Q: What does DFT-PBEsol give for the band of the O-H stretch of hydrogen-bonded OH bonded to two Al (3 modes per cell) at the reacting site after the step O-H* + SiCl4 → O-SiCl3* + HCl on hydroxylated α-Al2O3(0001), with 15.3 bridging OH per nm² (1.4 nm² cell) (remark: not checked against measurements; the product may have lower forms; rough, from few k-points)?
A: The IIR per cell (in-plane, x + y) is 330 km/mol.

Q: What does HISS give for an O vacancy near the interface of orthorhombic Hf0.5Zr0.5O2(100) on amorphous SiO2 (0.6 Å into the amorphous SiO2 from interface 1, total charge +2, reaction: H in the O vacancy + H on a nearby anion → the vacancy + H2) (remark: one path at one site in one model; more than one step, with one saddle converged; not checked against measurements)?
A: The forward activation energy is 2.31 eV.

Q: What does rev-vdW-DF2 give for the band of the torsion of NH2 bonded to Hf (mixed with the bend of OH bonded to Hf and Si; one mode per cell) at the reacting site after the step O-HfBr3* + NH3 → O-HfBr2(NH2)* + HBr (earlier: HfBr4 binds at O-H and loses Br as HBr) on SiO2(101) (α-cristobalite, 4.9 single silanols/nm²) (in-plane cell area of 1.6 nm²) (remark: not checked against measurements; the product may have lower forms; less sure, as it couples to atoms that were held)?
A: The IIR per cell (E ⊥ surface) is 0.4 km/mol.

Q: What does r2SCAN on r2SCAN+rVV10 geometries give for a surface O atom (bonded to 2 La, and to Zr of the adsorbate; 0.2 Å below the adsorbate-free surface's top heavy atom) beside the adsorbed product of the step O-H* + Zr(NEtMe)4 → O-Zr(NEtMe)3* + HNEtMe on hydroxylated hexagonal La2O3(0001) with a surface OH concentration of 10.0 × 10¹⁴ cm⁻² (θ = 0.83 nm⁻²) (remark: one of several forms of this termination; the surface is metastable, as it has a lower form; the product may have lower forms)?
A: The Bader atomic charge q(O) in the electronic ground state is -1.30 e.

Task: estimate the RPBE//r2SCAN+rVV10 result for the reaction HI(g) → I(surface) + 1/2 H2(g) on initially bare Ge(100), with buckled dimers (p(2×2)), after adsorbing 3.1 I per nm² (1.28 nm² cell) (remark: r2SCAN+rVV10 missed its lab check on metals).
Answer: mean ΔE_rxn from zero up to this coverage -1.13 eV

Task: estimate the rev-vdW-DF2 result for AlH(CH3)2 on Al/Ni-terminated NiAl(110) + 3.0 Me-amd/nm² precoverage (1.64 nm² cell, Me-amd: N,N'-dimethylacetamidinate).
Answer: nearest-neighbour Al_ads–Ni_surf distance 2.60 Å, minimum Al(ads)-Al(surf) bond distance 2.73 Å, nearest-neighbour H_ads–Ni_surf distance 1.54 Å, maximum Al-C bond length within the adsorbate 2.03 Å and length of the Al–H bond in the adsorbed state 1.83 Å

Q: What does rev-vdW-DF2 give for an ordered monolayer of the amine C18H39N (R-NH2 → RNH2*, R = octadecyl) on pristine Pt(111) (areal density 4.28 nm⁻², 2-molecule supercell) (remark: this kind of calculation missed its lab check; such tilts were far too large)?
A: The avg. tail tilt vs. surface normal is 40.5 degrees.

Task: estimate the DFT-r2SCAN result for the oxygen recoil atom in IGZO (layered, ordered Ga/Zn sites, lattice constants b < a < c, 2 Ga + 2 Zn neighbours, 182 atoms, T = 0 K, PKA direction [0.73 1 0.09], 38° from the nearest bond direction, impact parameter 0.5 Å on the O atom 3.2 Å along the path, single run with E_PKA = 15.7 eV) (remark: not checked against measurements).
Answer: stored energy of the relaxed damage 5.80 eV

Task: estimate the DFT-r2SCAN result for Cu_Si at the coincidence-site-lattice interface between Si-terminated CoSi2(111) and bcc Ta(110) (solute coverage 1 atom per 1.22 nm², 5:8 coincidence cell, 24.7° rotation, Ta strained 0.5% and -1.5%) (remark: not checked against measurements; an idealized interface, with no sites tried inside the Ta; the conductor would break within itself first).
Answer: ΔEFS of a substitutional solute, bulk CoSi2 site to CoSi2 fracture surface (negative if bound) -0.44 eV

Q: What does DD-PBE0 on HSE06 geometries give for Sn on Ge's site next to a vacancy of Si in zinc-blende SiGe (F-43m) (an ordered alloy, charge -1, spin 1/2, about Cs symmetry, nucleus: Ge with 3 Si at 2.39 to 2.45 Å and 1 Sn at 3.02 Å, with the most spin, mean of 2 alike) (remark: sensitive to the k-mesh)?
A: The ∫(ρ↑ − ρ↓) dV over the atom's Voronoi cell is 0.151 electrons.

Q: What does DFT-PBEsol give for polar orthorhombic Hf0.25Zr0.75O2 (space group 29) with cation-site La at 6.25% and compensating O vacancies on 1.56% of the O sublattice (mechanically free, single Zr23Hf7La2O63 SQS, monodomain, long axis as 1, polarization as 3, sign of P taken from the fluorite reference) (remark: not checked against measurements)?
A: The elastic stiffness C44 is 79 GPa, the elastic stiffness C55 is 74 GPa and the elastic stiffness C66 is 105 GPa.

Q: What does r2SCAN molecular dynamics give for one impact of a neutral 25 eV Ar atom on fluorinated (-111) surface of monoclinic HfO2 with 18.3 fluorine atoms per square nanometer (incident at 55° from the normal, on a line that passes 1.61 Å from F 1.2 Å above the top and 1.79 Å from F 0.3 Å above the top, slab at 0 K) (remark: one trajectory, not a mean)?
A: The max. Ar depth relative to the highest host atom (positive below, negative above) is -1.22 Å, the distance of closest approach between the projectile and any F atom is 1.66 Å, the distance of closest approach between the projectile and any Hf atom is 2.29 Å, the distance of closest approach between the projectile and any O atom is 2.79 Å, the largest recoil energy imparted to any one oxygen atom of the target is 4.04 eV and the largest recoil energy imparted to any one hafnium atom of the target is 1.17 eV.

Task: estimate the DFT-PBEsol result for iron monoaluminide (Pm-3m, No. 221) (stretched along [100], otherwise unconstrained) (remark: past the first instability in r2SCAN).
Answer: true stress at 7.5% tensile strain 11.6 GPa, true stress at 10% tensile strain 14.4 GPa, true stress at 12.5% tensile strain 16.7 GPa, true stress at 13.8% tensile strain 17.6 GPa, true stress at 15% tensile strain 17.8 GPa and true stress at 16.2% tensile strain 17.3 GPa

Task: estimate the HSE06 on r2SCAN+rVV10 geometries result for wurtzite AlN with Sr on 12.5% of the cation sites and Hf on 12.5% of the cation sites (stress-free, one quasi-random Al36Sr6Hf6N48 cell, lowest unconstrained path found for polarization reversal in 48 formula units).
Answer: theoretical energy gap (at the transition state) 2.8 eV

Task: estimate the DFT-r2SCAN result for Sc on Al's site next to a vacancy of N in wurtzite AlN (P63mc) (charge +1, atom: Sc with 4 N at 2.02 to 2.88 Å, part of the defect) (remark: leaves out electrons in basins with no nucleus).
Answer: ground-state q_Bader(Sc) 1.76 e

Q: What does r2SCAN+rVV10 give for the band of the symmetric C-H stretch of CH2 bonded to C and Zn (one mode per cell) at the reacting site after the step ZnEt2 → ZnEt* + Et* on bare Ir(111) surface (in-plane cell area of 1.0 nm²) (remark: the product may have lower forms)?
A: The avg. bond length (stretching bonds) is 1.095 Å.

Task: estimate the r2SCAN+rVV10 result for tetragonal (P42/nmc) HfO2:Be with Be at a cation-site fraction of 3.12% and compensating V_O at an O-site fraction of 1.56% (epitaxially strained to the (001) plane of the polar phase at -2% biaxial strain, in its own lowest-energy orientation, single Hf31BeO63 SQS) (remark: this method missed its lab check; the tetragonal cell is distorted, and is tetragonal only on average).
Answer: relative energy with respect to the ferroelectric Pca2_1 film 22.1 meV per formula unit

Task: estimate the r2SCAN molecular dynamics result for the recoil ejection of H2O from the surface of hydroxylated monoclinic ZrO2(-111), with 2.3 terminal OH, 2.3 bridging OH and 2.3 H2O per nm² (one run with H2O recoiling as a unit at an initial 1.494 eV along the outward normal, bound to the surface by 1 O–Zr bond, its O starting 0.23 Å below the uppermost atom, 1.33 nm² supercell at 0 K) (remark: may be off, as the trajectory didn't conserve energy well).
Answer: F_restoring on H2O at t = 13.3 fs 0.97 eV/Å, F_restoring on H2O at t = 29.8 fs 0.56 eV/Å, F_restoring on H2O at t = 49.3 fs 0.40 eV/Å, F_restoring on H2O at t = 71.8 fs 0.20 eV/Å and F_restoring on H2O at t = 98.8 fs 0.12 eV/Å

Task: estimate the r2SCAN+rVV10 result for a free-standing (010) slab of polar orthorhombic (Pca21) HfO2 with 6 cation layers (polar axis c, 2×1 cell, bare, doped with 1 Al for Hf and 1 interstitial H per 53 Å² cell, dopants in the middle layers) (remark: not checked against measurements).
Answer: Al solution energy with α-Al2O3 and H2O as reactants and monoclinic HfO2 as product 0.316 eV per Al

Q: What does optB86b-vdW on r2SCAN geometries give for Cr substituting for Si in titanium silicon carbide (P63/mmc, No. 194) (remark: not checked against measurements)?
A: The solution energy of Cr relative to bulk Cr and bulk Si is 2.22 eV.

Task: estimate the DFT-r2SCAN result for an In atom (bonded to 6 O; 3.84 Å from the defect) at interstitial H (charge +1; as a hydroxyl; nearest metals In at 2.5 Å, Zn at 2.6 Å, In at 2.6 Å, Zn at 2.7 Å and Zn at 2.8 Å) in amorphous In-Ga-Zn oxide (In:Ga:Zn = 2:1:3) (remark: such values missed their lab check, which had only other elements; a learned potential made the glass).
Answer: C_Q (e²qQ/h) of ¹¹⁵In 188 MHz and asymmetry ηQ of the quadrupole coupling tensor 0.51

Q: What does DFT-PBEsol give for a Sb monomer at a close-packed step on Au(100) (remark: the same calculation in r2SCAN+rVV10 missed its lab check on barriers)?
A: The activation energy for adatom hopping on the upper terrace is 0.944 eV, the step-edge diffusion barrier (hopping along the step's foot) is 0.482 eV, the descent saddle-point energy for the hop mechanism, relative to the upper-edge adsorption site is 1.205 eV, the excess energy of the hop-down transition state over the terrace-hop transition state is 0.204 eV, the Eex for descent of the step (from the upper edge) is 0.973 eV and the Ehrlich–Schwoebel barrier for exchange (step-descent saddle energy minus terrace saddle energy) is -0.028 eV.

Task: estimate the DFT-PBEsol result for an interstitial Zr atom in cubic indium phosphide (F-43m, No. 216) (at the energy minimum of the migration path) (remark: the same calculation in r2SCAN missed its lab check).
Answer: diagonal component of the isotropic elastic dipole tensor, P11 = P22 = P33 (charge state +4, EF at VBM, positive for lattice expansion) 15.5 eV

Q: What does B3LYP-D4/C-PCM give for the third transition state in the aqueous cleavage of the Si-Si bond of Si(OH)3-Si(GeH3)3 (a cluster model of SiGe) by HF (3 further explicit waters, etchant at 1 mol/L, associative path; at this point: 3 H transfers)?
A: The silicon–silicon separation along the bond to the leaving group is 3.995 Å and the magnitude of the imaginary wavenumber is 979 cm^-1.

Q: What does PBEsol on HSE06 geometries give for vanadium (V, which isn't a vacancy) on Si's site in 4H-SiC (P63mc) (4H polytype, charge 0, spin 1/2, on the quasi-cubic site of Si, about Cs symmetry, nucleus: C with 3 Si at 1.86 to 1.89 Å and 1 V at 1.95 Å, 1.95 Å from the atom with the most spin, mean of 3 alike) (remark: a mean over unlike nuclei or directions; not a gapped ground state in this method)?
A: The carbon-13 contact hyperfine coupling is -14.3 MHz, the ¹³C anisotropic hyperfine parameter b (A∥ = a + 2b) is 0.38 MHz and the ∫(ρ↑ − ρ↓) dV over the atom's Voronoi cell is -0.004 electrons.

Task: estimate the DD-RSH-CAM result for an interstitial Ar atom in MgZnSe2 (P-4m2, No. 115) (chemically ordered alloy) (remark: the carriers may be the host's own; a lower state may be missing; this method missed its lab check).
Answer: E(+2/0) - E_VBM 1.09 eV and E_CBM - E(+2/0) 2.66 eV

Task: estimate the transition-state theory on rev-vdW-DF2//r2SCAN+rVV10 result for the etch step CH3F(g) → CH3 (on 1 As) + F (on 1 In) (CH3F breaking its C-F bond) on bare InAs(110) (1.57 nm² cell) (remark: not checked against measurements).
Answer: common logarithm of the rate in s⁻¹ per empty site for crossing the barrier from the gas at 1 Torr and 25 °C -3.5, common logarithm of the rate in s⁻¹ per empty site for crossing the barrier from the gas at 1 Torr and 250 °C -1.2, common logarithm of the rate in s⁻¹ per empty site for crossing the barrier from the gas at 1 Torr and 600 °C 0.3, log10(k/s⁻¹) for barrier crossing from the adsorbed state at 25 °C 0.8, log10(k/s⁻¹) for barrier crossing from the adsorbed state at 250 °C 5.1 and log10(k/s⁻¹) for barrier crossing from the adsorbed state at 600 °C 7.4

Task: estimate the DFT-HSE06 result for a V_N–H pair near the Si3N4/GaN heterointerface on the polar faces (depth 1.4 Å in the GaN, Ga-polar (0001) face against Si3N4, interface 1) (remark: one site in one model; the passivant doesn't stay bonded at the defect; the defect moves or rebonds away from this site; its depth differs with its charge; this method missed its lab check).
Answer: A_iso(69Ga) of the atom with the highest spin population, q = +1 1990.5 MHz

Task: estimate the DFT-HSE06 result for Bi on Si's site next to interstitial Si in diamond cubic Si (Fd-3m) (in its lowest form at each charge).
Answer: (0/-1) charge transition level above the VBM at -1.5% hydrostatic volume change 0.861 eV, (0/-1) charge transition level above the VBM at +1.5% hydrostatic volume change 0.901 eV, ε(0/-1) − E_VBM at -2% (001) biaxial strain, lowest-energy orientation 0.656 eV, ε(0/-1) − E_VBM at +2% (001) biaxial strain, lowest-energy orientation 0.684 eV, (0/-1) charge transition level above the VBM at -1% strain under uniaxial stress along [110], most favorable defect orientation 0.775 eV and (0/-1) charge transition level above the VBM at +1% strain under uniaxial stress along [110], most favorable defect orientation 0.845 eV

Q: What does ωB97M-V/C-PCM//B3LYP-D4 give for the aqueous cleavage of the Si-O bond of SiF3-OSiH3 (a cluster model of SiO2) by HF (6 further explicit waters, etchant at 1 mol/L, associative path) (remark: this method missed its lab check; the change with temperature is unreliable; rough, as its top isn't a saddle)?
A: The base-10 logarithm of the per-bond Eyring rate in s⁻¹ at 80 °C and an etchant concentration of 1 mol L⁻¹ is 4.3.

Task: estimate the DFT-r2SCAN result for an O atom (bonded to 1 In and 2 Ga; 3.11 Å from the defect) at an O vacancy holding one H (charge +1; as H on metal; the missing O was bonded to 1 In and 2 Ga; nearest metals Ga at 1.9 Å, In at 2.2 Å, Ga at 2.4 Å, Ga at 2.9 Å and Ga at 3.5 Å) in amorphous In-Ga-O with In:Ga = 1:1 (remark: such values missed their lab check; a learned potential made the glass).
Answer: ¹⁷O QCC (C_Q) 4.31 MHz and asymmetry ηQ of the quadrupole coupling tensor 0.35

Task: estimate the DFT-r2SCAN result for C on O's site with added H near the interface of amorphous Al2O3 on β-Ga2O3(-201) (0.8 Å into the β-Ga2O3 from interface 1) (remark: one site in one model; the passivant doesn't stay bonded at the defect; not checked against measurements).
Answer: energy released on binding a free H atom, with the defect in charge state +1 both before and after 3.68 eV